DFT-r2SCAN gives an Ag(Al)[0] center in Ag5Al (P4/mmm, no. 123) (24-atom cell) a mean outward relaxation of the nearest neighbours around the defect of 0.029 Å and a greatest distance moved by any host atom of 0.044 Å.
r2SCAN+D3(BJ) gives a sheet of Mg3Sn5O8 (Cmm2, no. 35) (2 layers) a cleavage energy Ecl of 0.37 J/m².
SevenNet-l3i5 (machine-learned potential) predicts that the (10-10) surface of V2W (P-3m1) (14.7 Å film) has a surface energy σ of 2.99 J/m².
r2SCAN+rVV10 gives Co3Si (Cmcm) a magnetic moment of 0.85 μB per atom.